Computed values

We ran ωB97M-V//r2SCAN+rVV10 on the reaction Al(C2H5)* + F* + Zn(C2H5)2(g) → Al(C2H5)2* + ZnF(C2H5)(g) at a top Al atom (originally bonded to 6 F) on 6-coordinate surface site on α-AlF3(01-12) (1.92 nm² slab cell) (remark: not checked against measurements; a state may be metastable) and found that its ΔE of ligand uptake is 2.13 eV. When Si incorporated on the Y sublattice complexed with an Y vacancy in cubic Y2O3 (Ia-3, no. 206) (charge -1, spin 1/2, on the Y site with 6 O at a mean 2.28 Å and the Y site with 6 O at a mean 2.28 Å, about C1 symmetry, nucleus: Y with 6 O at 2.19 to 2.53 Å, 2.19 Å from the atom with the most spin) is calculated with HSE06 hybrid DFT (remark: this charge is never the stable one; the isotropic part lacks core polarization), the isotropic part of the ⁸⁹Y hyperfine tensor is 9.17 MHz and the anisotropic ⁸⁹Y hyperfine parameter b (A∥ = a + 2b) is 0.03 MHz. When thermal-mode ALD Mo on Mo(110) (precursor: MoO2Cl2, co-reactant: HCOOH) (doses: 10 Pa for 2 s then 100 Pa for 10 s, with 5 s purges) is calculated with a mean-field microkinetic model on r2SCAN+rVV10//rev-vdW-DF2 (worse than guessing on published processes) (remark: this model missed its lab check; saturation is unsure, as dense layers rebuild the surface), the upper edge of the ALD window within the scanned range of 50 to 400 °C is 75 °C. We ran HSE06 (partly with r2SCAN force constants) + T-matrix and Boltzmann transport on Fe incorporated on the In sublattice in cubic In2O3 (S6-symmetric In site, charge +1, 4 unpaired electrons, free-carrier scattering excluded, 1×10²⁰ defects cm⁻³) (remark: the same calculation in r2SCAN missed its lab check on dopants that give free carriers; the defect's scattering is probably a little low; leaves out scattering by the defect's spin or reorientation; the change in the bonds probably reaches beyond the atoms calculated) and found that its mode-averaged phonon-defect scattering rate at ν = 0.5 THz is 0.023 ns⁻¹, its mode-averaged phonon-defect scattering rate at ν = 1 THz is 0.32 ns⁻¹, its mode-averaged phonon-defect scattering rate at ν = 1.5 THz is 1.5 ns⁻¹, its mode-averaged phonon-defect scattering rate at ν = 2 THz is 4.7 ns⁻¹, its mode-averaged phonon-defect scattering rate at ν = 3 THz is 44 ns⁻¹ and its mode-averaged phonon-defect scattering rate at ν = 4 THz is 67 ns⁻¹. We ran PBEsol on HSE06 geometries on Li incorporated on the Ga sublattice in β-Ga2O3 (charge 0, spin 1, on the Ga site with 4 O at a mean 1.84 Å, about C1 symmetry, nucleus: O with 3 Ga at 1.85 to 2.00 Å, 4.93 Å from the atom with the most spin) and found that its ¹⁷O Fermi contact term is -11.3 MHz, its ¹⁷O dipolar hyperfine coupling T (A∥ = a_iso + 2T) is -15.0 MHz, its ¹⁷O nuclear quadrupole coupling e²Qq/h is 2.45 MHz and its Voronoi atomic spin population ρ is 0.185 electrons. When Mg on B's site in h-BN (P63/mmc) (at the measured lattice, charge 0, spin 1/2, about C1 symmetry, nucleus: B with 3 N at 1.39 to 1.47 Å, 3.02 Å from the atom with the most spin) is calculated with PBEsol on HSE06 geometries, the isotropic component of the boron-11 hyperfine interaction is -4.84 MHz, the A_dip(¹¹B) (A∥ = A_iso + 2A_dip) is 1.34 MHz, the CQ(¹¹B) is 3.51 MHz and the Voronoi atomic spin population ρ is 0.003 electrons. We ran LAK on r2SCAN geometries on diamond (Fd-3m) with Tl on 1.56% of the C sites (2.8×10²¹ cm⁻³) (periodic array of neutral dopants, at the undoped r2SCAN lattice, no spin-orbit coupling) (remark: not checked against measurements) and found that its computed undoped host band gap is 4.748 eV. We ran RPBE + defect scattering theory on interstitial N complexed with a Ni vacancy in nickel silicide Ni3Si (Pm-3m, no. 221) (remark: not checked against measurements; may not be converged with the cell's size) and found that its specific residual resistivity (dilute limit) is 68.9 μΩ cm per at.%. When an O atom (bonded to 4 Zn; 3.49 Å from the defect) at interstitial H (charge +1; as a hydroxyl; nearest metals Zn at 2.4 Å, Zn at 2.5 Å, Zn at 2.5 Å, Zn at 2.6 Å and Zn at 2.6 Å) in amorphous In-Zn oxide (In:Zn = 1:5) is calculated with r2SCAN meta-GGA (remark: not checked against measurements; a learned potential made the glass; includes a lasting rearrangement of the glass; without the cell's charged background, about 0.2 eV higher per unit of positive charge; with the core hole its sign may differ), the initial-state O 1s core-level binding energy shift relative to the O average in the defect-free film is -0.19 eV and the initial-state contribution to the O 1s binding energy shift, referenced to the same atom with no defect present is 0.16 eV. When Mn on In's site in zinc-blende InP (F-43m) (charge -1, spin 5/2, about Td symmetry, nucleus: P with 4 In at 2.55 to 2.57 Å, 6.43 Å from the atom with the most spin, mean of 12 alike) is calculated with HSE06 hybrid DFT (remark: the isotropic part lacks core polarization), the isotropic hfcc a(³¹P) is 3.27 MHz and the anisotropic part of the ³¹P hyperfine tensor, (A∥ − a_iso)/2 is 0.42 MHz. When an H atom (neighbours Ga at 1.55 Å (which has 4 O), Ga at 2.05 Å (4 O); nearest O at 2.40 and 2.47 Å) at interstitial H (charge -1; as H on metal; nearest metals Ga at 1.6 Å, Ga at 2.1 Å, Ga at 2.5 Å, Ga at 3.0 Å and Ga at 3.7 Å) in amorphous gallium-zinc oxide (5:1 Ga:Zn) is calculated with HSE06 on r2SCAN geometries (remark: such values missed their lab check, which had only other elements; a learned potential made the glass; usually not the lowest form at this charge; includes a lasting rearrangement of the glass), the quadrupolar coupling C_Q(²H) is 0.074 MHz and the EFG asymmetry parameter η is 0.28. When the gas-phase dissociative ionization e⁻ + InMe3(NHMe2) → InMe3 + HNMe2⁺ + 2 e⁻ is calculated with CCSD(T)//ωB97X-D3(BJ) (remark: not checked against measurements), the minimum energy thermochemically required for the reaction at 0 K is 9.16 eV.